Calculated properties

formula, symmetry, system, theory, remark, result
Pt on W's site in amorphous W36Si14N50, -, mean over sites, r2SCAN meta-GGA, not checked against measurements; a learned potential made the glass; the glass settled further at some sites, E_sub (vs. bulk Pt and bulk W) 0.17 eV
polar orthorhombic (Pca21) ZrO2 with Sr on 6.25% of the cation sites and W on 6.25% of the cation sites, -, "stress-free, one quasi-random Zr28Sr2W2O64 cell, single domain, axis 1 the long one and 3 along the polarization as counted from fluorite", DFT-LDA, not checked against measurements, piezoelectric coefficient e33 -2.02 C/m²; piezoelectric coefficient e31 -1.48 C/m²; piezoelectric coefficient e32 -1.66 C/m²; piezoelectric coefficient e15 -0.15 C/m²; piezoelectric coefficient e24 0.86 C/m²
indium at the Σ5 (001) twist grain boundary in face-centered cubic rhodium, -, "Rh substitutional site, 1.1 Å off the boundary plane, 1 solute/0.72 nm²", r2SCAN meta-GGA, this method missed its lab check, segregation energy from substitutional solution in bulk rhodium (negative when the solute is bound) -0.36 eV
α-cristobalite SiO2(101) slab with 4.9 single Si–OH groups per square nanometer of surface, -, "reaction Sn-O-H* + SiCl4 → Sn-O-SiCl3* + HCl (next cycle's ligand exchange; following O-H* + SnCl4 → O-SnCl3* + HCl and then O-SnCl3* + H2O → O-SnCl2(OH)* + HCl and then O-SnCl2(OH)* + H2O → O-SnCl(OH)2* + HCl and then O-SnCl(OH)2* + H2O → O-Sn(OH)3* + HCl; the grafted Sn is bonded to one O and one OH of the surface), lateral cell size 1.63 nm²", transition-state theory on r2SCAN+rVV10, this method missed its lab check on barriers; a higher saddle may lie on the way; the starting surface has a lower form, common logarithm of the reaction rate in s⁻¹ per open site under 1 Torr of reactant gas at 100 °C 1.3; common logarithm of the reaction rate in s⁻¹ per open site under 1 Torr of reactant gas at 200 °C 1.1; common logarithm of the reaction rate in s⁻¹ per open site under 1 Torr of reactant gas at 300 °C 1.1; common logarithm of the reaction rate in s⁻¹ per open site under 1 Torr of reactant gas at 400 °C 1.0; log_10 k(100 °C) for barrier crossing by the adsorbed reactant (k in s⁻¹) 5.9; log_10 k(200 °C) for barrier crossing by the adsorbed reactant (k in s⁻¹) 7.0
β-Ga2O3 (C2/m) with Te on 4.17% of the Ga sites (1.6×10²¹ cm⁻³), -, "periodic array of neutral dopants, site beside 6 O, at the undoped r2SCAN lattice, site symmetry m, no spin-orbit coupling", TASK on r2SCAN geometries, "not checked against measurements; another form is close in energy, and other methods may prefer it", computed mean energy of the minority-spin in-gap impurity band above the valence band maximum 1.46 eV; computed minimum energy E_min of the impurity-derived minority-spin gap states (vs. VBM) 1.24 eV; computed in-gap impurity band (IB) upper edge for minority spin (VBM = 0) 1.54 eV; fractional occupancy of the in-gap impurity band in the minority-spin channel 100 %; percentage tellurium character of the dopant-induced in-gap band in the minority spin channel 26 %; percentage of the dopant-induced minority-spin band in the gap residing on the atoms next to tellurium 62 %
gaseous Te(OiPr)2, -, name: diisopropoxotellurium, binary-encounter-Bethe (BEB) theory on G0W0 levels//ωB97X-D3(BJ), not checked against measurements, 50 eV total electron ionisation (EI) cross-section 25.0 Å²; 70 eV total electron ionisation (EI) cross-section 26.3 Å²; 100 eV total electron ionisation (EI) cross-section 25.5 Å²; 200 eV total electron ionisation (EI) cross-section 20.2 Å²; 500 eV total electron ionisation (EI) cross-section 11.8 Å²; 1000 eV total electron ionisation (EI) cross-section 7.13 Å²
diffusion of H along the (20-21)[1-210] symmetric tilt GB in hcp Ru, -, -, DFT (PBEsol), the same calculation in r2SCAN missed its lab check, barrier to interstitial diffusion of H along [1-210] 0.10 eV; barrier to interstitial diffusion of H along [10-1-4] 0.95 eV
Si(001)-(2×1) slab with the remaining surface sites passivated by hydrogen, -, "band of the umbrella of CH3 bonded to Si (one mode per cell) at the reacting site after the step SiH3CH3(g) → SiH3* + CH3* (at the two atoms of one dimer (bare Si and bare Si)), A_cell = 2.4 nm²", DFT (PBEsol), not checked against measurements; the product may have lower forms, IIR per cell (E ⊥ surface) 6.6 km/mol
CaMgSi2O6 (amorphous), -, "one N2 molecule, at one cell's bottleneck, in a ring of 2 Ca, 1 Mg, 3 Si and 6 O atoms, centred 1.46 Å from the nearest atom of the undisturbed glass, closest contact N to O 2.38 Å, at the transition state", r2SCAN+rVV10, a learned potential made the glass; bonds of the glass change; a lower path may be missing, QTAIM charge of the molecule -0.09 e; molecular bond length 1.115 Å; Δr_max of the host atoms 1.37 Å; deformation energy of the glass 1.97 eV
MoSi2, I4/mmm, "dissolved Mn, rich limits set by the pure elements or spontaneous vacancies, ignoring other compounds", PBEsol on r2SCAN geometries, the same calculation in r2SCAN missed its lab check; may not be converged with the cell's size; this route is in doubt, "equilibrium activation energy Q for diffusion via Mo vacancies in the Mo-rich limit, measured from its lowest-energy site 9.90 eV; activation energy for Mo-vacancy-mediated diffusion at equilibrium under Si-rich conditions, referenced to the most stable site 8.10 eV"
excess Ga atom in non-crystalline Cu50Zr50, -, "seeded in the largest open-volume sites and relaxed, site-averaged", r2SCAN meta-GGA, a learned potential made the glass, Bader charge of Ga at its equilibrium site -0.98 e; Bader volume of Ga at rest 19.4 Å³; magnetic moment of Ga at rest 0 μB; equilibrium distance between Ga and the closest atom 2.47 Å
wurtzite-phase Al0.67Sc0.33N in which arsenic occupies 8.33% of the anion positions, -, "σ = 0, monodomain, single SQS configuration, Al32Sc16N44As4", r2SCAN meta-GGA, the same calculation in r2SCAN+rVV10 missed its lab check, "d33 9.7 pm/V; d31 -3.8 pm/V; d15 -2.6 pm/V; effective d33,f of a film clamped by its substrate, along c 6.48 pm/V"
β-Si3N4(0001) with 6.0 NH2/nm² and 6.0 NH/nm², -, "band of the N-C stretch of CH2 bonded to C and N (mixed with the rock of CH3 bonded to C; C-C stretch of CH3 bonded to C; one mode per cell) at the reacting site after the step N-Hf(NH2)(NEtMe)2* + NH3 → N-Hf(NH2)2(NEtMe)* + HNEtMe (earlier: Hf(NEtMe)4 binds at N-H and loses NEtMe as HNEtMe, then NH3 replaces the grafted group's NEtMe with NH2, releasing HNEtMe), A_cell = 1.5 nm²", r2SCAN+rVV10, the product may have lower forms, average length of the stretching bonds 1.452 Å; Cartesian interatomic force constant along the bond 18.8 eV/Å²; assigned motion's contribution to the vibrational band 20 %
hydroxylated cubic bixbyite Y2O3(111) with 3.1 bridging OH groups per nm², -, "reaction O-H* + InMe3 → O-InMe2* + CH4 (first ligand exchange), lateral cell area of 1.94 nm²", r2SCAN+rVV10, -, "R(H-C) in the transition-state geometry, new bond 1.36 Å; R(In-O) in the transition-state geometry, new bond 3.56 Å; transition-state interatomic distance of the O–H bond broken in the reaction 1.31 Å; transition-state interatomic distance of the In–C bond broken in the reaction 2.53 Å; lower bound on the imaginary frequency of the transition state 1233 1/cm"
a-In2O3, -, "O atom (bonded to 4 In; 3.28 Å from the defect) at an O vacancy (charge +2; the missing O was bonded to 3 In; nearest metals In at 2.3 Å, In at 2.3 Å, In at 2.6 Å, In at 3.0 Å and In at 3.5 Å)", HSE06 on r2SCAN geometries, such values missed their lab check; a learned potential made the glass; includes a lasting rearrangement of the glass, ¹⁷O QCC (C_Q) 2.46 MHz
gaseous Ni(CO), -, name: carbonylnickel, binary-encounter-Bethe (BEB) theory on G0W0 levels//ωB97X-D3(BJ), not checked against measurements, 8 eV total electron ionisation (EI) cross-section 0.0960 Å²; 10 eV total electron ionisation (EI) cross-section 0.669 Å²; 12 eV total electron ionisation (EI) cross-section 1.23 Å²; 15 eV total electron ionisation (EI) cross-section 1.94 Å²; 20 eV total electron ionisation (EI) cross-section 3.35 Å²; 30 eV total electron ionisation (EI) cross-section 5.42 Å²